Computed values

cubic Ir in Fm$\bar{3}$m, free-standing (110) slab, 1.09 nm thick,, 8 atomic layers thick, top surface covered by an ordered oxygen overlayer at 9.5 atoms nm⁻², T = 300 K, current ∥ [1$\bar{1}$0]
functional: RPBE on rescaled r2SCAN geometries
remark: not checked against measurements; for the clean film: a lower magnetic state may have been missed; for the clean film: functionals differ widely on its moments
ratio to the clean film's ballistic conductance (along the same crystal direction): 0.840

NbAs in I41md, free-standing 0.69 nm thick (100) film, 4 atomic layers, with 2.4 H atoms/nm² adsorbed in an ordered layer on the top face, 300 K, current along [001]
functional: PBEsol on rescaled r2SCAN geometries
remark: not checked against measurements; a slightly lower magnetic state may exist; for the clean film: a slightly lower magnetic state may exist
ratio to the clean film's ballistic conductance (along the same crystal direction): 1.08

cubic Mo in Im$\bar{3}$m, free-standing (100) slab, 1.1 nm thick,, 7 atomic layers thick, top surface covered by an ordered chlorine overlayer at 10.1 atoms nm⁻², T = 300 K, current ∥ [011]
functional: r2SCAN
remark: not checked against measurements; its moments are unsure; the adsorbed atoms are so close that they probably repel and overlap; a lower magnetic state may have been missed; for the clean film: magnetic here, unlike the bulk, perhaps spuriously; for the clean film: functionals differ widely on its moments
ratio to the clean film's ballistic conductance (along the same crystal direction): 0.904

MoSi2 in I4/mmm, free-standing 0.78 nm thick (001) film, 6 atomic layers, both faces Si-terminated and cut 1.29 Å above the next Mo layer, with 9.7 Cl atoms/nm² adsorbed in an ordered layer on the top face, 300 K, current along [010]
functional: r2SCAN
remark: not checked against measurements; the adsorbed atoms are so close that they probably repel and overlap; for the clean film: very sensitive to the Fermi level
ratio to the clean film's ballistic conductance (along the same crystal direction): 1.56

TiSi2 in Fddd, free-standing 1.07 nm thick (001) film, with a the shortest axis and c the longest, 5 atomic layers, with 5.1 H atoms/nm² adsorbed in an ordered layer on the top face, 300 K, current along [100]
functional: PBEsol on rescaled r2SCAN geometries
remark: not checked against measurements; for the clean film: functionals differ widely on its moments
ratio to the clean film's ballistic conductance (along the same crystal direction): 0.842

hexagonal MoP in P$\bar{6}$m2, free-standing (0001) slab, 0.8 nm thick,, 5-atomic-layer slab, Mo termination on both surfaces, ordered F overlayer adsorbed on the upper one at a coverage of 5.5 atoms/nm², 300 K, current ∥ [1$\bar{1}$00]
functional: PBEsol on rescaled r2SCAN geometries
remark: not checked against measurements; for the clean film: functionals differ widely on its moments
ratio to the clean film's ballistic conductance (along the same crystal direction): 0.699

hexagonal TaN in P$\bar{6}$m2, free-standing (0001) slab, 0.72 nm thick,, 5-atomic-layer slab, Ta termination on both surfaces, ordered Cl overlayer adsorbed on the upper one at a coverage of 6.7 atoms/nm², 300 K, current ∥ [11$\bar{2}$0]
functional: r2SCAN
remark: not checked against measurements; a slightly lower magnetic state may exist; the adsorbed atoms are so close that they probably repel and overlap; for the clean film: magnetic here, unlike the bulk, perhaps spuriously; for the clean film: functionals differ widely on its moments; for the clean film: not relaxed again in its lowest spin state; for the clean film: another spin state competes
ratio to the clean film's ballistic conductance (along the same crystal direction): 0.759

cubic NiSi$_2$ in Fm$\bar{3}$m, free-standing (111) slab, 0.62 nm thick,, 6 atomic layers, Si termination top and bottom, bulk-truncated d$_{12}$(Si–Ni) = 0.78 Å, ordered F adatoms (8 nm⁻²) on the top face only, 300 K, I ∥ [10$\bar{1}$]
functional: PBEsol on rescaled r2SCAN geometries
remark: not checked against measurements; for the clean film: a slightly lower magnetic state may exist
ratio to the clean film's ballistic conductance (along the same crystal direction): 1.05